DFT results

According to r2SCAN+U, ScCrO4 in Fddd has a volumetric mass density of 3.85 g/cm3.

At the r²SCAN level, V2CSb in R-3m shows a bulk modulus of 148 GPa.